First-principles data

rev-vdW-DF2 run on ordered WSe0.5Te1.5 (P3m1), -1.6% equibiaxial strain in (0001) (remark: doubtful) finished: strain energy = 7.305 meV atom⁻¹
GGA-PBEsol run on ordered HgS0.5Te0.25Se0.25 (P-4m2), +2.4% equibiaxial strain in (110) finished: strain energy = 3.691 meV atom⁻¹, mean in-plane stress (negative in compression) = 0.887 GPa
PET-OMat-S (machine-learned potential) run on ordered W0.5Mo0.5O3 (P4cc), -1% equibiaxial strain in (110) finished: strain energy = 2.156 meV atom⁻¹, mean in-plane stress (negative in compression) = -2.635 GPa
Stillinger-Weber (force field) run on ordered CdS0.6Se0.4 (R3m), -1% equibiaxial strain in (11-20) finished: strain energy = 2.005 meV atom⁻¹, mean in-plane stress (negative in compression) = -1.247 GPa
MACE-MPA-0+D3(BJ) (machine-learned potential) run on CdMgO3Zn (P2_1), (001) in-plane biaxial strain of +3%, no out-of-plane cell relaxation finished: strain energy = 18.48 meV atom⁻¹, mean in-plane stress (negative in compression) = 6.907 GPa
PET-MAD-S 1.6 (machine-learned potential) run on orthorhombic perovskite scandium aluminate, -1.2% equibiaxial strain in (001) finished: strain energy = 3.687 meV atom⁻¹, mean in-plane stress (negative in compression) = -5.396 GPa
PET-MAD-S 1.6 (machine-learned potential) run on TiNiAl2 (Pmc21), +1% biaxial strain in the (100) plane finished: strain energy = 1.848 meV atom⁻¹, mean in-plane stress (negative in compression) = 2.030 GPa
r²SCAN run on anatase titanium dioxide (I4_1/amd), +1% equibiaxial strain in (001) finished: strain energy = 2.145 meV atom⁻¹, mean in-plane stress (negative in compression) = 3.030 GPa
PBE+D3 run on AuCl, sheet, +0.5% biaxial strain in its plane finished: strain energy = -0.040 meV atom⁻¹, mean normal membrane stress (tension positive) = 0.091 N/m
PET-OMat-S (machine-learned potential) run on AgAl8CuNi2Pt4 (Imm2), (001) in-plane biaxial strain of +3%, no out-of-plane cell relaxation finished: strain energy = 23.67 meV atom⁻¹, mean in-plane stress (negative in compression) = 8.295 GPa
PET-OMat-S (machine-learned potential) run on brunogeierite (Fe2GeO4), (111) in-plane biaxial strain of +1.5%, no out-of-plane cell relaxation finished: strain energy = 5.473 meV atom⁻¹, mean in-plane stress (negative in compression) = 5.071 GPa
PET-OMat-S (machine-learned potential) run on Fe5Ni (Cmmm), -0.75% biaxial strain in the (001) plane finished: strain energy = 1.224 meV atom⁻¹, mean in-plane stress (negative in compression) = -2.292 GPa